gas-phase EI fragmentation C2F5CN + e⁻ → [CF2CF2CN]⁺ + F + 2e⁻, parent molecule: pentafluoropropionitrile / CCSD(T)//ωB97X-D3(BJ) / thermochemical threshold energy at 0 K: 14.76 eV
SiMe3(NMe2) adsorbed on bare Ge(100), with buckled dimers (p(2×2)), coverage 0.78 per nm², intact / r2SCAN+rVV10 / net Bader charge on the adsorbate: 0.10 e / vacuum level shift on adsorption: -1.11 eV
HF2⁻-mediated cleavage of the Ge-O bond of Ge(OH)3-OH in water, associative pathway, 3 additional explicit waters, etchant concentration 1 mol/L / ωB97M-V/C-PCM//B3LYP-D4 (remark: this method missed its lab check) / Gibbs energy of the product complex relative to the separated reactants (25 °C): -22.3 kJ/mol
gaseous B(SH)2, name: bis(sulfanyl)boron / B2GP-PLYP-D3(BJ)//ωB97X-D3(BJ) (remark: not checked against measurements) / vertical ionization energy: 8.02 eV / adiabatic ionization energy: 6.90 eV / vertical electron affinity: 0.44 eV / adiabatic electron affinity: 1.05 eV / anion vertical detachment energy: 1.51 eV
amorphous indium gallium zinc oxide with an atomic ratio of In:Ga:Zn = 10:1:1, O atom (bonded to 4 In at 2.10 to 2.27 Å), pristine structure from quench run 2 / r2SCAN with semicore states (remark: such values missed their lab check; a learned potential made the glass) / quadrupole coupling C_Q of ¹⁷O: -2.38 MHz
the reaction Mo(acac)2* → Mo(CH3C(O)CC(CH3)O)(acac)* + H* on Mo(110), acac: acetylacetonate / rev-vdW-DF2 (remark: this method missed its lab check) / activation barrier from the adsorbed reactant: 1.20 eV
zinc blende gallium monophosphide (F-43m), Sb at the P position / DD-RSH-CAM (remark: a further charge may be stable) / only stable charge: 0.00 e
O interstitial in 4:1:1 (In:Ga:Zn) amorphous In-Ga-Zn oxide, at a site where it rests at charge 0 as a peroxide ion, with O bonded to In at 2.32 Å, In at 2.35 Å, Zn at 2.49 Å, and O bonded to In at 2.24 Å, In at 2.27 Å, In at 2.62 Å, Fermi level at the conduction band minimum, against ½O2 / DFT-r2SCAN (remark: a learned potential made the glass; not checked against measurements, and a related check on crystals missed; a single hole may be bound too weakly; one site in one model; includes a lasting rearrangement of the glass) / formation energy (charge -1): 0.14 eV